{"formula": "PtHfO4", "sg": "Cmmm, No. 65", "case": "optimized from a Cmmm geometry", "xc": "sX-LDA", "calculated E_gap [eV]": 2.1}
{"formula": "AuGdOSe", "sg": "P4/nmm, No. 129", "xc": "PBEsol+SOC", "calculated E_gap [eV]": 0.2}
{"formula": "Zr3HfS8", "sg": "C2/m, No. 12", "case": "+3.6% shear deformation between [010] and [100]", "xc": "HSE06@PBE", "calculated E_gap [eV]": 1.8}
{"formula": "Ni5Co6Ir", "sg": "Cmmm, No. 65", "xc": "r2SCAN meta-GGA", "calculated E_gap [eV]": 0.0}